Simulation summary

According to r2SCAN+SOC, N replacing C (NC) (site 2 of 3) in NbSi4C5 (I-4m2, tetragonal) (1 in 25) has a density of states within about 0.4 eV of the Fermi level of 0.307 states/eV per atom. According to r2SCAN meta-GGA, La3CaSe4 (Cmmm, orthorhombic) has a density of states within about 0.4 eV of the Fermi level of 0.512 states/eV per atom. At the r2SCAN meta-GGA level, AlSc3Cu4Sr4N4 (I4mm, tetragonal) shows a density of states within about 0.4 eV of the Fermi level of 0.272 states/eV per atom and an energy of mixing from SrCuAlN and SrCuScN in the P4/nmm structure of -4.071 meV/atom. At the HSE06 hybrid DFT level, Pd2AuZn3 (P4/mmm) shows a density of states within about 0.4 eV of the Fermi level of 0.253 states/eV per atom.